According to HISS, substitutional antimony on the nitrogen site in β-trisilicon tetranitride (P6$_3$/m) (on the N site with 3 Si neighbours at a mean 1.74 Å, net spin 1 μB at charge +3 and 0 μB at charge +2, in a metastable form at charge +2) (remark: it has rearranged away from the named sites; such values missed their lab check) has a spectral width of the emission at T = 0 K (e⁻ capture, initial q = +3) of 0.54 eV.